Computed values

According to HSE06, an ultrathin sheet of PtSSe (parallel-stacked bilayer, Se on top of S) (remark: doubtful) has an electron affinity of 5.26 eV.
According to vdW-DF2, cubic HfMgZn₄ (space group F4̄3m) (1/1 superlattice) (remark: doubtful) has a density of states within about 0.4 eV of the Fermi level of 0.582 states/eV per atom.